First-principles data

We ran PBEsol on the band of the O-H stretch of hydrogen-bonded OH bonded to Hf and Si (one mode per cell) at the reacting site before the step O-HfCl3* + Me2NNH2 → O-HfCl2(NHNMe2)* + HCl (earlier: HfCl4 binds at O-H and loses Cl as HCl) on α-cristobalite SiO2(101) with a single-silanol density of 4.9 nm⁻² (1.6 nm² supercell) and found that its mean bond length ⟨r⟩ of the stretching bonds is 0.998 angstrom.